Calculated properties

rev-vdW-DF2 gives C$_2$H$_4$_ad → 2 CH$_2$_ad on Si/Ti-terminated Ti$_5$Si$_3$(0001) (remark: this method missed its lab check; the program warned about an electronic state) an activation barrier from the adsorbed reactant of 1.24 eV and an energy of the transition state relative to the gas-phase reactant of -0.71 eV.